Compound & Case & Functional & Smallest Sn-Ni spacing around the Sn solute [angstrom] & Smallest Sn-Si spacing around the Sn solute [angstrom] & Bader charge of the tin solute [e] & Voronoi cell volume of the Sn solute [Å3] \\
\hline
Sn substituting for Si at the (011) twin boundary in MnP-type NiSi & most stable site, one solute atom per 0.66 nm² & r²SCAN & 2.44 & 2.78 & 0.60 & 14.6 \\